diamond cubic silicon, interstitial osmium atom, S = 1 center with charge 0, pseudo-Td symmetry by r²SCAN on HSE06 geometries -> N↑ − N↓ summed over all Os atoms 0.74 electrons, N↑ − N↓ summed over all Si atoms 1.25 electrons